Lu4Al2O9 [P21/c], interstitial S; r2SCAN; binding energy E$_{b}$ of one inserted S atom: -2.34 eV; change in cell volume induced by one extra sulfur atom: 10.0 Å³; change in total magnetic moment of the cell on adding one S atom: 0.00 Bohr magnetons
Hf$_{2}$NbC$_{2}$ [C2/c], interstitial S (S$_{\mathrm{i}}$); r2SCAN; binding energy E$_{b}$ of one inserted S atom: 2.28 eV; change in cell volume induced by one extra sulfur atom: 10.1 Å³; change in total magnetic moment of the cell on adding one S atom: 0.00 Bohr magnetons
C49 TiSi2 [Cmcm], interstitial S; r2SCAN (remark: with the framework broken); binding energy E$_{b}$ of one inserted S atom: -4.57 eV
α-lead dioxide, interstitial S (S$_{\mathrm{i}}$); r2SCAN (remark: for that concentration alone, with the framework broken); binding energy E$_{b}$ of one inserted S atom: 1.53 eV
Ti$_{2}$V$_{2}$C$_{3}$ [C2/m], interstitial S (S$_{\mathrm{i}}$); r2SCAN; binding energy E$_{b}$ of one inserted S atom: 0.03 eV; change in cell volume induced by one extra sulfur atom: 11.7 Å³; change in total magnetic moment of the cell on adding one S atom: 0.00 Bohr magnetons
BaMg6Ge2 [P4/mmm], interstitial S; r2SCAN; binding energy E$_{b}$ of one inserted S atom: 1.80 eV; change in cell volume induced by one extra sulfur atom: 23.5 Å³; change in total magnetic moment of the cell on adding one S atom: 0.00 Bohr magnetons
HfNb$_{3}$C$_{4}$ [Pm$\bar{3}$m], interstitial S (S$_{\mathrm{i}}$); r2SCAN (remark: with one C atom pushed out of its site, with the framework broken); binding energy E$_{b}$ of one inserted S atom: -4.12 eV
HfTa$_{2}$N [P4/nmm], interstitial S (S$_{\mathrm{i}}$); r2SCAN (remark: with one N atom pushed out of its site, sensitive to the k-mesh, with the framework broken); binding energy E$_{b}$ of one inserted S atom: 0.99 eV